Calculated properties

| Compound | Space group | Case | Functional | Remark | Result |
|---|---|---|---|---|---|
| beta-Ti₃Au | - | - | PBEsol+U | - | density of states within about 0.4 eV of the Fermi energy 1.073 states/eV per atom |
| tetragonal Y₂ScTe₂ | P4/mbm | - | DFT (PBEsol) | - | density of states within about 0.4 eV of the Fermi energy 0.942 states/eV per atom |
| cubic Cu₃SbS₄ | P-43m | As_S, doped with 12.5% arsenic | DFT (PBEsol) | - | density of states within about 0.4 eV of the Fermi energy 0.409 states/eV per atom |
| tetragonal Ti₄NbAl₁₁ | P4mm | Zr_Nb, 1 in every 4 substituted | r2SCAN+D3(BJ) | - | density of states within about 0.4 eV of the Fermi energy 0.397 states/eV per atom |
| monoclinic Zr₇CN₆ | C2/m | - | DFT (PBEsol) | - | density of states within about 0.4 eV of the Fermi energy 0.311 states/eV per atom |
| cubic CrRh₃ | Pm-3m | - | mTASK | - | density of states within about 0.4 eV of the Fermi energy 0.924 states/eV per atom; spin polarisation of the electronic states near the Fermi level 27.60 %; largest atomic spin magnetic moment 3.445 μB |
| cubic V₃W | Fm-3m | neutral Va_V (next to 8 V), calculated in a cell of 32 atoms | hybrid DFT (HSE06) | - | density of states within about 0.4 eV of the Fermi energy 1.037 states/eV per atom |
| TiNbFe4 | F-43m | Co substituting for Fe, 1 in 16 | DFT (r2SCAN) | doubtful | density of states within about 0.4 eV of the Fermi energy 0.957 states/eV per atom; spin polarisation of the electronic states near the Fermi level -0.56 %; total spin moment per cell 28.59 μB; largest atomic spin magnetic moment 2.488 μB |
| tetragonal Sr₂Pd₃CuSb₄ | P-4m2 | - | DFT (PBEsol) | - | density of states within about 0.4 eV of the Fermi energy 0.388 states/eV per atom |
| cubic V₂WFe | Fm-3m | neutral Va_W, calculated in a cell of 32 atoms | hybrid DFT (HSE06) | - | density of states within about 0.4 eV of the Fermi energy 0.286 states/eV per atom |
| trigonal InAl₂P₂Sb | P3m1 | Si_P (next to 3 Al and 1 In), doped with 25% silicon | hybrid DFT (HSE06) | - | density of states within about 0.4 eV of the Fermi energy 0.146 states/eV per atom |
| Ba2TiNbO6 | Fm-3m | neutral H interstitial, 30-atom cell | hybrid DFT (HSE06) | - | density of states within about 0.4 eV of the Fermi energy 0.214 states/eV per atom |
| trigonal Y₂Ge | P31m | neutral Vac_Ge (site 2 of 2), calculated in a cell of 27 atoms | DFT (r2SCAN) | - | density of states within about 0.4 eV of the Fermi energy 1.149 states/eV per atom |
| Pd3Au8 | C2/m | Ag substituting for Au (site 3 of 4), 1 in 24 | hybrid DFT (HSE06) | - | density of states within about 0.4 eV of the Fermi energy 0.226 states/eV per atom |
| AuIn | P21/m | neutral Au vacancy, 24-atom cell | hybrid DFT (HSE06) | - | density of states within about 0.4 eV of the Fermi energy 0.287 states/eV per atom |
| cubic Mg₄As₃ | I-43d | - | MS0 | - | density of states within about 0.4 eV of the Fermi energy 0.486 states/eV per atom |
| monoclinic Nb6C5 | C2/m | Cd substituting for Nb (site 2 of 2), 1 in 18 | hybrid DFT (HSE06) | - | density of states within about 0.4 eV of the Fermi energy 0.244 states/eV per atom |
| Sr2PtPd3Ga4 | P-4m2 | - | DFT (PBEsol) | - | density of states within about 0.4 eV of the Fermi energy 0.515 states/eV per atom |
| rhombohedral LaPtPdIn | R3m | Ag_In, 1 in every 8 substituted | DFT (PBEsol) | - | density of states within about 0.4 eV of the Fermi energy 0.476 states/eV per atom |
| tetragonal MgPd₅Bi | P4/mmm | - | TM | - | density of states within about 0.4 eV of the Fermi energy 0.496 states/eV per atom |
| triclinic Pt₄Cu₅Al | P-1 | Cd_Cu (next to 2 Al, 6 Cu and 4 Pt), 1 in every 15 substituted | DFT (PBEsol) | - | density of states within about 0.4 eV of the Fermi energy 0.364 states/eV per atom |
| cubic WNi₃ | Pm-3n | Pt_Ni, doped with 16.7% platinum | SG4 | - | density of states within about 0.4 eV of the Fermi energy 0.403 states/eV per atom |
| tetragonal LaY₄Ag | P4/mmm | - | DFT (r2SCAN) | - | density of states within about 0.4 eV of the Fermi energy 1.405 states/eV per atom |
| monoclinic HfTa₃V₄C₈ | Pm | neutral Hf_Ta (site 1 of 3), calculated in a cell of 32 atoms | r2SCAN+SOC | - | density of states within about 0.4 eV of the Fermi energy 0.400 states/eV per atom |